Simulation summary

Ti<sub>2</sub>V<sub>2</sub>W<sub>2</sub>Zn (I4/mmm, #139) / LDA / shear modulus G: 40 GPa / Young's modulus: 113 GPa